DFT results

SrCa2Al6 in P6/mmm
functional: r²SCAN
atomic volume: 24.2 Å³/atom

V2OF4 in C2/c
functional: r2SCAN+U
electron effective mass in a direction tilted 2 degrees from the a axis: 9.6 m0
effective mass of electrons at an angle of 2° to the normal of the ab plane: 32 m0

La2PdSb2 in P63mc
functional: r2SCAN+rVV10
mean Bader charge on lanthanum atoms: 1.60 e
mean Bader charge on palladium atoms: -0.82 e
mean Bader charge on antimony atoms: -1.20 e

TlSH in Cmcm
functional: r²SCAN
VB1–VB2 splitting: 1.31 eV

Ag2Au6Sb in Cmmm
functional: r²SCAN
ρλ figure of merit along the worst transport axis: 19.0 ×10⁻¹⁶ Ω m²

Ca3Rh2As2 in Pbcm
functional: r²SCAN
minimum rhodium–arsenic bond distance d_min: 2.49 Å
minimum calcium–rhodium bond distance d_min: 2.91 Å
minimum calcium–arsenic bond distance d_min: 2.97 Å

Ca6AuIn5 in Cmmm
functional: r²SCAN
mean Bader charge on calcium atoms: 1.32 e
mean Bader charge on gold atoms: -1.67 e
mean Bader charge on indium atoms: -1.25 e

Ti2CrGe6 in C222
functional: r²SCAN
EFG tensor eigenvalue Vzz for Ti: 1.21 ×10²¹ V/m²
asymmetry parameter of the electric field gradient at Ti: 0.01
unsigned quadrupole coupling constant (QCC) of Ti: 7.20 MHz
highest pure quadrupole resonance frequency of titanium: 1.54 MHz
EFG tensor eigenvalue Vzz for Cr: -0.55 ×10²¹ V/m²
asymmetry parameter of the electric field gradient at Cr: 0.38

Ba3InRuIrO9 in P63mc
functional: r²SCAN
me*: 27.00 m0

Ba3Cu2PuO9 in C2/m
functional: r2SCAN shifted to the HSE06 gap
calculated excess of the optical onset over the energy gap: 0.00 eV
direct absorption edge (α = 10 μm⁻¹): 1.93 eV
α at 589 nm (direct transitions only): 25 per μm
ideal solar cell efficiency η (thickness L = 0.5 μm, direct absorption): 24.7 %

Li15Au4 in I-43d
functional: r²SCAN
Fermi-level DOS projected onto Au 5d orbitals (per eV per Au atom): 0.032

Y11Zn4Al9 in Cmmm
functional: r²SCAN
N(EF): 0.50 per eV per atom

CsTlCeCl6 in P-31c
functional: r2SCAN + spin-orbit coupling
spin-orbit-induced spin splitting in the valence band: 0.00 meV
linear-in-k valence-band spin-splitting parameter: 0.00 eV Å
CB spin splitting: 0.00 meV
linear spin-splitting coefficient of the conduction band: 0.00 eV Å

Au6SiBi2 in Fm-3m
functional: r²SCAN
N(EF): 0.37 per eV per atom

GdNi2 in Fd-3m
functional: r²SCAN
Gd 5d PDOS per atom integrated over occupied states: 2.4
EF-referenced center of mass of the occupied Gd 5d partial DOS: -2.69 eV
Gd 4f PDOS per atom integrated over occupied states: 7.1
EF-referenced center of mass of the occupied Gd 4f partial DOS: -5.06 eV
Ni 3d PDOS per atom integrated over occupied states: 8.8
EF-referenced center of mass of the occupied Ni 3d partial DOS: -1.95 eV

Y12Al7Ge in I4/mcm
functional: r²SCAN
shear modulus G: 42.2 GPa
Young's modulus E: 103 GPa
ν: 0.22
calculated density: 4.20 g cm⁻³
bulk modulus −V(∂P/∂V): 61.7 GPa
A^U: 0.01